- clean gold (111) surface, ordered monolayer of the phosphonic acid C11H26NO3P (R-PO(OH)2 → RPO3H* + ½ H2, R = 11-aminoundecyl), grafting density 3.92 molecules/nm², 2 per simulation cell: rev-vdW-DF2 (remark: this kind of calculation missed its lab check; such changes were mostly too negative; without the herringbone reconstruction) change in work function after coating (Δφ) -1.78 eV